crystal, space group, system, method, remark, result, measured
gas-phase dissociation InMe2Ph → InMe2 + Ph, -, -, PBE0-D3(BJ)//ωB97X-D3(BJ), not checked against measurements, "bond strength (BDE, 0 K) 3.05 eV", -
non-crystalline InGaZnO4 formed by cooling at 3 kelvin per picosecond, -, "O atom (bonded to 2 In and 2 Zn; 3.77 Å from the defect) at interstitial H (charge -1; as a hydroxyl; nearest metals Ga at 2.2 Å, In at 2.5 Å, Zn at 2.6 Å, Ga at 2.7 Å and Ga at 2.8 Å)", r²SCAN, "not checked against measurements; a learned potential made the glass; it may ionize in a larger cell; metals trap two of the electrons, and in HSE06 such forms are almost never as stable as charge +1; includes a lasting rearrangement of the glass; without the cell's charged background, about 0.2 eV higher per unit of positive charge; with the core hole its sign may differ", "O 1s binding energy shift in the initial-state approximation, relative to the O mean in the pristine film -0.32 eV; initial-state chemical shift of the O 1s XPS binding energy from the same atom's defect-free value -0.30 eV", -
free-standing wurtzite (P6_3mc) ZnO(0001) slab with 6 cation layers, -, "2×2 lateral supercell (A = 36 Å²), F⁻ anions added on the positive polar face and H⁺ cations on the negative one, 2 per face", r2SCAN on r2SCAN+rVV10 geometries, not checked against measurements; sensitive to the arrangement of H, electron potential energy in vacuum outside the positive polar surface minus that outside the negative one 2.10 eV, -
Al(CH3)2Cl adsorbed on Mo(321), -, -, detailed balance with unit sticking on optB88-vdW//rev-vdW-DF2, "the same calculation in rev-vdW-DF2 missed its lab check on binding energies; some starts fell apart, so it may be short-lived", log10(k_des/s⁻¹) at 200 °C -9.1; log10(k_des/s⁻¹) at 300 °C -4.2; log10(k_des/s⁻¹) at 400 °C -0.9, -
Mo at the coincidence interface of Ru(0001) with two sheets of graphene, -, "1 solute atom/0.82 nm², supercell matching 13:16 surface cells, rotation θ = 13.9°, ε(graphene) = -1%, -1%", r2SCAN+rVV10, "not checked against measurements; an idealized interface, with no sites tried inside the graphene", "ΔE_seg for the most stable segregation site, bulk Ru substitutional reference (negative = attractive) -0.37 eV", -
near-interface C dangling bond with three Si back-bonds at Al2O3/4H-SiC(0001), -, "1.0 Å into the 4H-SiC from interface 2, the C face, (000-1), of 4H-SiC against Al2O3, total charge +1, reaction: among the atoms of C-H + H in a bond of the channel, a step that breaks C-Si, C-H and Si-H and forms C-H, C-Si and O-Al", HISS + transition-state theory with a kT/h prefactor, one path at one site in one model; a more direct path may be much lower; the same calculation in HSE06 missed its lab check, "log10 kf (kf in s⁻¹, ZPE-corrected) at 125 °C -1.3; log10 kf (kf in s⁻¹, ZPE-corrected) at 400 °C 4.8; decadic logarithm of the ZPVE-corrected rate constant of the reverse reaction in s⁻¹ at 125 °C 5.3; decadic logarithm of the ZPVE-corrected rate constant of the reverse reaction in s⁻¹ at 400 °C 8.6", -
CH3CH(CH2)CH3 transfer from adsorbed Al(CH3CH(CH2)CH3)Cl to the Al/Sc-terminated Al3Sc(111) surface leaving adsorbed AlCl, -, -, harmonic transition-state theory on optB88-vdW//rev-vdW-DF2, the same calculation in rev-vdW-DF2 missed its lab check on barriers, "log₁₀ of the forward rate constant kf (s⁻¹) at 200 °C 0.4; log₁₀ of the forward rate constant kf (s⁻¹) at 300 °C 2.6; log₁₀ of the forward rate constant kf (s⁻¹) at 400 °C 4.1; log10 of the reverse rate coefficient in s⁻¹ per surface site at 300 °C, for unit coverages of the reacting species 6.4", -
gas-phase reaction Rh(EtCp)(chd) + NH3 → Rh(NH2)(chd) + EtCpH, -, "chd: 1,3-cyclohexadiene", transition-state theory on ωB97M(2)//PBE0-D3(BJ), not checked against measurements; the saddle lies below the separated products; the barrier from the reactants' complex may be much higher, log10 of the effective first-order rate constant in s⁻¹ for 100 Pa of coreactant at 200 °C -17.6; log10 of the effective first-order rate constant in s⁻¹ for 100 Pa of coreactant at 300 °C -14.2; log10 of the effective first-order rate constant in s⁻¹ for 100 Pa of coreactant at 400 °C -11.7, -
6-cation-layer brookite TiO2(100) slab in vacuum, -, "Miller indices referred to a 9.2 × 5.4 × 5.1 Å cell, under -2% biaxial strain, clean surfaces", PBEsol on r2SCAN+rVV10 geometries, not checked against measurements, "E_surf (mean of both faces, relative to the equally strained crystal) 1.16 J/m^2; absolute value of the vacuum-level discontinuity across the film 0.00 eV", -
ZnTe, -, Mg_i, r2SCAN+rVV10, the guest may have taken a host atom's site, QTAIM charge of the Mg atom with the defect in the 0 charge state 1.60 e, -
Ru(0001) (clean surface), -, "Mo atom (bonded to 4 N, and to 3 Ru of the surface) of intact adsorbed Mo(NMe2)4, surface concentration Γ = 0.99 nm⁻²", r2SCAN ΔSCF on r2SCAN+rVV10 geometries, not checked against measurements; less sure for a transition metal in a compound, "core-level Mo 3d5/2 binding-energy shift (relative to Mo bonded to 4 N in gaseous Mo(NMe2)4, after adding the adsorbate-free surface's work function) 0.37 eV; initial-state part of the Mo 3d5/2 shift (relative to Mo bonded to 4 N in gaseous Mo(NMe2)4, after adding the adsorbate-free surface's work function) 3.57 eV; final-state (screening) part of the Mo 3d5/2 shift (relative to Mo bonded to 4 N in gaseous Mo(NMe2)4, after adding the adsorbate-free surface's work function) -3.20 eV", -
PH3 adsorbed on amorphous Al2O3 with 7.2 F per nm², -, "coverage 0.90 per nm², intact", r2SCAN+rVV10, "one small patch, and a learned potential made the glass; the surface is metastable, as it has a lower form", "surface preparation energy (distortion to the adsorption geometry) 0.31 eV; adsorbate deformation energy 0.09 eV; interaction energy (E_int) of the distorted fragments, adsorbate and surface -1.26 eV; dispersion component of the adsorption energy from the nonlocal correlation functional -0.13 eV; ΔZPE of adsorption 0.08 eV; harmonic wavenumber of the highest-frequency adsorbate mode 2482 cm⁻¹", -
NiAs-type SnIr, -, after r2SCAN structural relaxation, HSE06, -, average Fermi velocity 10.9 ×10⁵ m/s, -
"In-Ga-Zn oxide (amorphous, 1:2:1 metal atomic ratio)", -, "In atom (neighbours O at 2.07, 2.08, 2.28 and 2.40 Å; H at 1.81 Å; nearest metal Ga at 3.05 Å; 1.81 Å from the defect) at an O vacancy holding one H (charge +1; as H on metal; the missing O was bonded to 3 In and 1 Ga; nearest metals In at 1.9 Å, In at 2.5 Å, In at 2.6 Å, Ga at 2.7 Å and Zn at 3.0 Å)", HSE06 ΔSCF on r2SCAN geometries, "not checked against measurements; a learned potential made the glass; includes a lasting rearrangement of the glass; without the cell's charged background, about 0.2 eV higher per unit of positive charge", XPS chemical shift ΔEb of the In 3d level relative to its mean in the defect-free film 0.22 eV, -
Zn (single atom) / free-standing pristine 1L 1T-HfSe2, -, -, r2SCAN+rVV10, this method missed its lab check; may not be converged, "energy at the top of the pass-through barrier, relative to the atom far from the sheet 2.45 eV; transition-state energy for passing through the sheet, relative to bulk Zn 4.13 eV", -
wurtzite ZnO with Cd on 41.7% of the cation sites, -, "stress-free, one quasi-random Zn28Cd20O48 cell", GGA-PBEsol, not checked against measurements, unit-cell parameter a 3.379 Å; lattice constant c 5.415 Å, -
gas-phase reaction Y(vinyl)Cl2 → YCl2 + vinyl, -, -, PBE0-D3(BJ), -, "d_reactant(Y-C), leaving ligand 2.265 Å; total Wiberg-Mayer bond order to the dissociating ligand 0.74; inverse compliance constant of the breaking bond 195 N/m; Σq_Bader over the atoms of the leaving ligand, reactant state -0.61 e; De to unrelaxed fragments 367 kJ/mol", -
α-quartz SiO2(0001) with 9.7 geminal silanols per nm², -, "intact adsorbed BCl3, coverage 0.70 per nm²", r2SCAN on r2SCAN+rVV10 geometries, -, adsorbate-induced vacuum level shift relative to the adsorbate-free surface 0.60 eV, -
AlNi, "Pm-3m, no. 221", "surface step with line direction [1-10] on the (110) plane, unreconstructed single-layer step, vicinal (4 4 -1) surface, terrace width 11.4 Å, most stable edge termination in PBEsol at mid-range chemical potentials, lowest-coordinated atom Al (CN 7), 0.5 excess Al atoms per period relative to bulk and terraces, averaged over Ni atoms with CN 10 (cutoff 2.98 Å)", GGA-PBEsol, -, outward displacement from the bulk position normal to the vicinal surface -0.11 Å; average bond length change relative to bulk -1.5 %; centre of gravity of the occupied d states referenced to the Fermi energy -1.98 eV, -
α-Si3N4, -, "Fe_Si, 6c Wyckoff site, 4 N neighbors, mean distance 1.74 Å", r²SCAN, -, "closest iron–nitrogen distance, charge state +2 1.76 Å; off-centre displacement of the Fe atom at charge +2 0.14 Å; closest iron–nitrogen distance, charge state 0 1.83 Å; off-centre displacement of the Fe atom at charge 0 0.05 Å; closest iron–nitrogen distance, charge state -1 1.89 Å; off-centre displacement of the Fe atom at charge -1 0.06 Å", -
diamond cubic Si, Fd-3m, "interstitial Rh, net spin 2 μB at charge +1 and 1 μB at charge 0", HISS, "from an extrapolated curve; such barriers missed their lab check, and real ones can be far lower", "classical hole trapping barrier from configuration-coordinate potential energy curves, defect charge 0 before capture 0.17 eV", -
adsorbed AlHF2 on W(110), -, -, rev-vdW-DF2, this method missed its lab check, "E_ads (negative if bound) -2.49 eV; energy of formation from Al(s), HF(g) and H2(g) -4.69 eV", -
aqueous Si–Ge oxidation reaction between H2O2 and the SiH3–GeH3 molecular cluster model of SiGe, -, "with 3 extra water molecules treated explicitly, 1 mol L⁻¹ etchant, oxidation via a multistep mechanism", ωB97M-V/C-PCM//B3LYP-D4, this method missed its lab check; ωB97M-V's barriers for Ge and SiGe are far above those from measured etch rates, Gibbs free energy of activation ΔG‡ at 25 °C for the greatest climb from the reactants or any previously reached minimum 141.2 kJ/mol; lg(k/s⁻¹) per bond from Eyring theory at 25 °C and c(etchant) = 1 mol/L -11.9, -
gaseous ZrCl3(OAc), -, name: (acetato)trichlorozirconium, binary-encounter-Bethe (BEB) theory on Hartree-Fock orbitals with an ωB97M-V threshold, not checked against measurements; Hartree-Fock's electronic state may differ from DFT's, maximum total electron-impact ionization cross section 18.5 Å²; energy of the electron-impact ionisation cross-section maximum 80 eV, -
β-Ga2O3, "C2/m, no. 12", "V_O–H_i, 4-coordinate O site, mean O–Ga bond length 2.01 Å, spin-only moments 0 μB (charge +3) and 1 μB (charge +2), charge +2 in a higher-lying local minimum", r²SCAN, one charge is never the lowest (negative U); the pair isn't bound at some charges; the host also self-traps holes; such values missed their lab check, emission linewidth at 0 K for hole capture by the +2 charge state 0.44 eV, -
an O vacancy near the interface of amorphous Al2O3 on amorphous InGaZn4O7, -, "0.4 Å into the amorphous Al2O3 from interface 2, at a site bonded to 2 Al + 1 In", HSE06, one site in one model; one charge is only metastable; a nearby site is lower; a lower state of another sort isn't counted; includes a wider rearrangement of the stack; not converged with the cell's size; an unsure charge correction; a lower structure may be missing; this method missed its lab check, "E(+2/+1) − EV, with EV of amorphous InGaZn4O7 3.92 eV; conduction band minimum of amorphous InGaZn4O7 minus the (+2/+1) charge transition level -1.44 eV; E(+2/+1) − EV, with EV of amorphous Al2O3 4.00 eV; conduction band minimum of amorphous Al2O3 minus the (+2/+1) charge transition level 1.44 eV; E(+2/0) − EV, with EV of amorphous InGaZn4O7 3.07 eV; conduction band minimum of amorphous InGaZn4O7 minus the (+2/0) charge transition level -0.59 eV", -
atomic F adsorbate on the IrAl (110) facet terminated by both Al and Ir, -, "weakest-bound F at 9.8 atoms/nm² (5/cell), most stable site, others still adsorbed", rev-vdW-DF2, "the layer reconstructs the surface, and other reconstructions may be lower", "maximum host-atom displacement induced by all F atoms in the cell 1.38 Å; E_strain of the host lattice (whole cell, due to all F atoms) 2.62 eV", -
an O vacancy in amorphous In-Ga-Zn oxide (In:Ga:Zn = 1:4:1), -, 174-atom sample no. 8, DD-PBE0 + transition-state theory with r2SCAN prefactors, a learned potential made the glass; not checked against measurements, "log10 D (cm²/s) at 100 °C, EF at the CBM, with trapping in charge state 0 -34.6; log10 D (cm²/s) at 200 °C, EF at the CBM, with trapping in charge state 0 -27.4; log10 D (cm²/s) at 300 °C, EF at the CBM, with trapping in charge state 0 -22.6; log10 D (cm²/s) at 400 °C, EF at the CBM, with trapping in charge state 0 -19.2", -
cubic SrTiO3, Pm-3m, Fe on Sr's site, r2SCAN with HSE06 band edges, less sure for a partly filled d or f shell; the host's gap is unsure; this method missed its lab check, (2+/+) thermodynamic transition level above the valence band edge 1.23 eV; (2+/+) thermodynamic transition level below the conduction band edge 2.11 eV; (+/0) thermodynamic transition level above the valence band edge 2.27 eV; (+/0) thermodynamic transition level below the conduction band edge 1.07 eV; (0/-) thermodynamic transition level above the valence band edge 3.16 eV; (0/-) thermodynamic transition level below the conduction band edge 0.17 eV, "SrTiO3 (phase not stated): defect level above the valence band = 0.6 eV (for Fe, 973 K, acceptor, approximate)"
In/Nb co-doped tetragonal ZrO2 (P42/nmc) with 12.5% In and 12.5% Nb on the cation sites, -, "fully relaxed, single Zr24In4Nb4O64 SQS", r2SCAN+rVV10, not checked against measurements, K_VRH 169 GPa; Hill-averaged shear modulus 55 GPa, -
H_O (one H on an O site) in amorphous In-Ga-Zn oxide with In:Ga:Zn = 1:3:2, -, "q = -1, d(H–Ga) = 1.60 Å, d(H–Zn) = 1.82 Å, d_min(H···O) = 2.54 Å", r²SCAN, a learned potential made the glass; this method's wavenumbers just missed their lab check, highest harmonic vibrational frequency of H 1750 cm⁻¹; QB(H) -0.43 e, -
the 180° domain wall on (21-30) in wurtzite Al0.750Sc0.250N, -, "an IDB* with a kink every 2½ cells, whose step moves those kinks, one random arrangement of 216 sites", HSE06 on r2SCAN+rVV10 geometries, not checked against measurements, EDW 225 mJ/m², -